First-principles data

* m-HfO2 (-111) slab in vacuum (P21/c, 6 cation layers), clean surfaces, 1 Be substituting for Hf and 1 O vacancy per 44 Å² cell, dopants in the subsurface (second) cation layer: r²SCAN+rVV10 (remark: not checked against measurements; includes a move of the O vacancy to the surface; the k-mesh can miss a band edge) electron affinity (face near the dopants) 2.32 eV